Computed values

## gaseous InBrI, name: bromoiodoindium
ωB97M-V//ωB97X-D3(BJ) results
remark: not checked against measurements
vertical ionization energy: 8.39 eV
adiabatic ionization energy: 7.58 eV
adiabatic electron affinity: 3.29 eV

## gaseous W(O)H2, name: dihydridooxotungsten
CCSD(T)//ωB97X-D3(BJ) results
remark: not checked against measurements
vertical ionization energy: 9.48 eV
adiabatic ionization energy: 8.30 eV
vertical electron affinity: 1.32 eV

## gaseous Ti(OMe)2, name: dimethoxotitanium
B2GP-PLYP-D3(BJ)//ωB97X-D3(BJ) results
remark: not checked against measurements
vertical ionization energy: 6.50 eV
adiabatic ionization energy: 6.34 eV

## gaseous TeI4, name: tellurium tetraiodide
CCSD(T)//ωB97X-D3(BJ) results
remark: not checked against measurements
vertical ionization energy: 8.30 eV
adiabatic ionization energy (the cation is rearranged): 7.91 eV
adiabatic electron affinity: 3.58 eV